Computed values

According to r2SCAN+rVV10, triclinic PdTl2As4Se8 (space group No. 2) has a ρ of 5.84 g cm⁻³, a signed distance to the hull of all other phases (positive above) of 87 meV/atom and a cohesive energy of 3.04 eV per atom.